Simulation summary

| formula | space group | functional | remark | bulk over shear modulus | longitudinal sound speed [km/s] | transverse sound speed [km/s] | mean sound speed [km/s] | Debye temperature [K] | minimum lattice thermal conductivity [W/(m K)] |
|---|---|---|---|---|---|---|---|---|---|
| SrCuNiF6 | C2 | r2SCAN+U | - | 2.95 | 4.95 | 2.39 | 2.69 | 332 | 0.93 |
| HfMnAl2 | Cmcm | r2SCAN | metallic, and in good metals electrons carry most of the heat | 1.54 | 5.51 | 3.25 | 3.60 | 421 | 1.0 |